First-principles data

Formula; Space group; Theory; Energy spacing of the two uppermost valence bands [eV]
Rb2Ga2As2O; C2/m; r2SCAN+rVV10; 0.01
KIn3Cr2O8(OH)6; R-3m; r2SCAN; 0.13